Simulation summary

When the reaction O-H* + HfI4 → O-HfI3* + HI at a full inhibitor layer of (dimethylamino)trimethylsilane (bound by SiMe3(NMe2) + H* → SiC3H9* + C2H7N; 2.5 per nm²) on amorphous HfO2 with 6.7 OH/nm² (10 Pa gas pressure, 1.19 nm² cell) is calculated with transition-state theory on rev-vdW-DF2//r²SCAN+rVV10 (remark: not checked against measurements; one patch of a glass that a learned potential made; with estimated vibrations), the lg(r_net / s⁻¹) per site, competing pathways excluded, T = 150 °C is -11.0, the lg(r_net / s⁻¹) per site, competing pathways excluded, T = 250 °C is -9.2 and the lg(r_net / s⁻¹) per site, competing pathways excluded, T = 350 °C is -8.0.